Computed values

* trigonal F6Li2Zr: r2SCAN+rVV10 D_calc 3.75 g/cm3, decomposition energy ΔE_d (compound minus competing phases) 7 meV per atom, cohesive energy (E_coh) 5.34 eV/atom